DFT results

HNEt2 adsorbed on bare RuAl(110), non-dissociative adsorption, θ = 1.00 nm⁻²; r2SCAN+rVV10 (remark: this method missed its lab check); adsorption energy (negative if bound) -1.50 eV
Si (space group Fd-3m), in hydrostatic tension; r2SCAN; stiffness of the softest long-wavelength acoustic wave (at 12% mean linear strain) 36.4 GPa
4H-silicon carbide, complex of a substitutional P impurity at the C site and a Si vacancy, hexagonal (h) C site and quasicubic (k) Si site, spin moment 1 μB (q = -2) and 0 μB (q = -3), metastable at q = -3; DD-r2SCAN + one-dimensional multiphonon theory with HSE06 coupling (remark: the same atoms are lower as another defect; such values missed their lab check badly, and real capture can be far faster); direct multiphonon capture cross-section at 300 K (electron capture at charge -2) 4.1e-19 cm²
substrate-free ultrathin HfO2 film (polar orthorhombic Pmn21 parent phase, (010) orientation, 8 cation layers), indices in the a, b, c = 3.4, 5.1, 3.8 Å setting, adsorbate-free; r2SCAN+rVV10 (remark: not checked against measurements); energy of the crystal that it was cut from relative to the bulk monoclinic (P21/c) phase 109.9 meV per cation